First-principles data

[r²SCAN] BaTa4O6 (space group P4/mmm, No. 123), neutral missing O atom, Wyckoff position 1c at (0.5, 0.5, 0), O-rich limit: ΔE_f = 5.94 eV
[r²SCAN] polydymite (Ni3S4), neutral missing Ni atom, lattice site 8a (0.12 0.12 0.12), μ_Ni at the Ni-rich limit: ΔE_f = 1.54 eV
[r²SCAN] antiperovskite Mn3PdN (space group Pm-3m, No. 221), neutral missing Mn atom, Mn-rich conditions: ΔE_f = 1.24 eV
[r²SCAN] MnPd2 (space group Pnma, No. 62), neutral missing Pd atom, Wyckoff position 4c at (0.1, 0.25, 0.76), Pd-rich limit: ΔE_f = 1.63 eV
[r²SCAN] Ruddlesden–Popper Ba3Sn2O7, neutral missing Ba atom, Wyckoff position 4e at (0, 0, 0.19), Ba-rich limit: ΔE_f = 9.25 eV
[r²SCAN] MnFeGe (space group P-3m1), neutral Mn vacancy, site 1b at 0 0 0.5, Mn-rich: ΔE_f = 0.66 eV
[r²SCAN] Ba2ZnOsO6 (space group Fm-3m), neutral Zn vacancy, Zn-rich: ΔE_f = 2.45 eV
[r²SCAN+rVV10] Cu2HgSnTe4 (space group I-42m), neutral Te vacancy, Te-rich (remark: ends as Hg on Te's site beside a vacancy of Hg): ΔE_f = 1.63 eV